| Formula | Symmetry | System | Theory | Remark | Result |
|---|---|---|---|---|---|
| amorphous SiO2 with fluorine, reconstructed | - | one impact of a neutral 50 eV Ar atom, incidence angle 30° to the normal, impact parameters 1.24 Å (O, 2.6 Å below the top) and 1.90 Å (Si, 4.0 Å below the top), 0 K, depth zero at the highest host atom, positive inward, negative outward | r2SCAN molecular dynamics | the slab is thin for this impact; one trajectory, not a mean; a learned potential made the glass | projectile depth position (t = 0.8 fs) -1.71 angstrom; projectile depth position (t = 5 fs) -1.15 angstrom; projectile depth position (t = 9.2 fs) -0.58 angstrom; projectile depth position (t = 13.4 fs) -0.02 angstrom; projectile depth position (t = 17.6 fs) 0.53 angstrom; projectile depth position (t = 21.9 fs) 1.09 angstrom |
| silicon monovacancy near the interface of Si3N4 with the (111) face of silicon | - | depth 7.0 Å in Si (interface 1), site coordinated by 4 Si | TASK | one site in one model; the same calculation in HSE06 missed its lab check | effective electron correlation energy, U_eff, of the defect in charge state +1 0.18 eV; effective electron correlation energy, U_eff, of the defect in charge state 0 1.09 eV |
| In-Ga-Zn oxide (amorphous, 2:3:1 metal atomic ratio) | - | O atom (bonded to 2 In and 1 Ga; to 2 In and 2 Ga without the defect; 3.09 Å from the defect) at interstitial H (charge -1; as a hydroxyl; nearest metals Ga at 2.3 Å, Ga at 2.3 Å, Ga at 2.7 Å, In at 2.8 Å and In at 2.9 Å) | r2SCAN meta-GGA | not checked against measurements; a learned potential made the glass; metals trap two of the electrons, and in HSE06 such forms are almost never as stable as charge +1; without the cell's charged background, about 0.2 eV higher per unit of positive charge; with the core hole its sign may differ | O 1s binding energy shift in the initial-state approximation, relative to the O mean in the pristine film -0.11 eV; initial-state chemical shift of the O 1s XPS binding energy from the same atom's defect-free value -0.41 eV |
| clean m-HfO2(001) | - | Ru atom (bonded to 7 C, and to O of the surface) of intact adsorbed Ru(EtCp)2, at a coverage of 0.95/nm² | PBEsol ΔSCF on r2SCAN+rVV10 geometries | not checked against measurements; the surface is metastable, as it has a lower form; partly dissociated, with a bond stretched by over 18%; a bond of the surface opens; less sure for a transition metal in a compound | core-level Ru 3d5/2 binding-energy shift (relative to Ru bonded to 10 C in gaseous Ru(EtCp)2) 0.45 eV |
| gaseous AlMe(CF3) | - | name: methyl(trifluoromethyl)aluminium | binary-encounter-Bethe (BEB) theory on G0W0 levels//ωB97X-D3(BJ) | not checked against measurements | total electron-impact ionization cross section at 70 eV 11.0 Å²; total electron-impact ionization cross section at 100 eV 11.1 Å²; total electron-impact ionization cross section at 200 eV 9.38 Å²; total electron-impact ionization cross section at 500 eV 5.83 Å²; total electron-impact ionization cross section at 1000 eV 3.62 Å² |
| individual Pd adatom on the Ru(0001) slab with all fcc sites occupied by H atoms | - | - | RPBE | the same calculation in r2SCAN+rVV10 missed its lab check on barriers | lowest-barrier direction's hop activation energy 0.306 eV |
| (0001) surface of β-Si3N4 bearing 6.0 NH2 and 6.0 NH per square nanometer | - | band of the Ru-C stretch of CH bonded to two C and Ru (2 modes per cell) at the reacting site after the step N-H* + RuCp2 → N-Ru(C5H5)* + CpH, computational cell 1.5 nm² in area | rev-vdW-DF2 | not checked against measurements; the product may have lower forms; less sure, as it couples to atoms that were held | I_IR per cell (E ⊥ surface) 5.5 km/mol |
| initial complex of HfHCl3 with AlH3 on the gas-phase ligand-exchange pathway to HfH2Cl2 + AlH2Cl | - | spin multiplicity 1 | ωB97X-D3(BJ) | - | Hf–Cl separation for the bond that undergoes scission in the reaction 2.33 angstrom; Hf-Cl Mayer bond order (bond broken by the reaction) 1.15; Al–H separation for the bond that undergoes scission in the reaction 1.66 angstrom; Al-H Mayer bond order (bond broken by the reaction) 0.59; Hf–H distance (bond formed in the reaction) 2.10 angstrom; MBO(Hf–H) for the bond formed during the reaction 0.35 |
| slab model of the orthorhombic Pca21 Hf0.5Zr0.5O2 (001) surface (free-standing, 6 cation layers) | - | polar axis c, Hf and Zr in alternate planes, with 1 × (O replaced by N on the positive face and H⁺ added on the negative face) per 26 Å² cell | r2SCAN on r2SCAN+rVV10 geometries | not checked against measurements; sensitive to the arrangement of H | difference in vacuum energy level, positively poled face minus negatively poled face 1.36 eV |
| wurtzite gallium mononitride | - | V_Ga-Mg_Ga associate, spin state with total moment 1 μB for defect charge +1 and 0 μB for defect charge 0 | DD-r2SCAN | such values missed their lab check | FWHM at 0 K of the luminescence from electron capture by a centre of charge +1 0.43 eV |
| clean TiN(100) surface | - | ordered monolayer of the sulfonic acid C6H6O3S (R-SO3H → RSO3* + ½ H2, R = phenyl), 3.2 molecules/nm², 2 per cell | rev-vdW-DF2 | - | average number of bonds anchoring the adsorbate to the surface 2 per molecule; average O–Ti bond length (molecule–surface) 2.11 angstrom |
| anatase TiO2 | I41/amd | Bi on Ti's site, charge 0, spin 1/2, about D2d symmetry, nucleus: O with 3 Ti at 1.93 to 1.95 Å, 4.83 Å from the atom with the most spin, mean of 4 alike | DD-PBE0 on HSE06 geometries | this charge is never the stable one | ¹⁷O isotropic hyperfine coupling constant -1.08 MHz; anisotropic part b of the ¹⁷O hyperfine interaction (A∥ = a_iso + 2b) -1.22 MHz; nuclear quadrupole coupling constant of ¹⁷O -1.43 MHz; ∫(ρ↑ − ρ↓) dV over the atom's Voronoi cell 0.007 electrons |